Formula	Case	Method	Remark	ΔE‡ (from the adsorbed state) [eV]	E_TS relative to separated reactants [eV]	Energy barrier of the reverse surface reaction, from adsorbed products [eV]	Energetic span of the reaction path, desorption included (largest rise from any state to a later one) [eV]
OH-terminated α-cristobalite SiO₂(101), 4.9 single SiOH/nm²	reaction Co(CO)3(NO) → Co(CO)2(NO)* + CO (neutral ligand's displacement), lateral cell area of 1.63 nm²	r2SCAN+rVV10	not checked against measurements	1.40	0.88	0.22	1.40